Simulation summary

| Compound | Symmetry | Functional | ΔHf [eV per atom] |
|---|---|---|---|
| Mg₂SnSiP₄ | I-4 | DFT-r2SCAN | -0.47 |